Calculated properties

* Ga6Al2N7P (P3m1), neutral Ga vacancy (site 4 of 6), 48-atom cell: r2SCAN mean radial displacement of the defect's first coordination shell (positive outward) 0.001 Å, max. displacement of host atoms 0.894 Å